## bare Cu(111) versus amorphous HfO2 with 6.7 OH per nm², initial uptake of tetrakis(tert-butoxo)hafnium after the inhibitor 3-hexyne (100 Pa; a layer with a one-molecule gap in each cell wherever it stays), precursor at 10 Pa
transition-state theory on rev-vdW-DF2//r2SCAN+rVV10 (no better than guessing on published processes) results
remark: this method missed its lab check on sticking probabilities; first steps on ideal surfaces, not a film's selectivity; one patch of a glass that a learned potential made; this approach missed its lab check on selectivity; uptake on Cu(111) is rough
log10 of the uptake rate on Cu(111) over that on HfO2 (150 °C): -5.1
log10 of the uptake rate on Cu(111) over that on HfO2 (250 °C): -18.1